Within r²SCAN on r²SCAN+rVV10 geometries, a free-standing HfO₂ slab (parent phase: tetragonal P42/nmc, orientation: (101), cation layers: 5) (indexed on a 3.6 × 3.6 × 5.2 Å cell, with 1 NH3 taken up on each face per 45 Å² cell) (remark: not checked against measurements) is found to have an energy of the crystal that it was cut from relative to the bulk monoclinic (P21/c) phase of 147.5 meV per cation.
Within one-shot HSE06 on r²SCAN+rVV10 orbitals and geometries, a free-standing (010) film of 4 cation layers cut from polar orthorhombic (Pca21) ZrO2 (polar axis c, with 2 × (O replaced by 2 F) on each face per 27 Å² cell) (remark: not checked against measurements) is found to have an energy of the crystal that it was cut from relative to the bulk monoclinic (P21/c) phase of 62.4 meV per cation.
Within PBEsol on r²SCAN+rVV10 geometries, a free-standing Hf₀.₅Zr₀.₅O₂ slab (parent phase: tetragonal P42/nmc, orientation: (001), cation layers: 2) (indexed on a 3.6 × 3.6 × 5.2 Å cell, Hf and Zr in alternate planes, bare, held to its symmetry) (remark: not checked against measurements) is found to have an energy of the crystal that it was cut from relative to the bulk monoclinic (P21/c) phase of 106.7 meV per cation.